DFT results

With r2SCAN+rVV10, we obtain for the etch step (*NH)Si(CH3)3 + H2O(g) → *NH2 + Si(CH3)3(OH)(g) (H2O breaking the last Si-N back bond) on single-silanol-terminated (101) surface of α-cristobalite SiO2 with a hydroxyl density of 4.9 nm⁻² (1.63 nm² cell) (remark: so low a frequency is only rough) a lower bound on the transition state's imaginary frequency of 91 cm-1.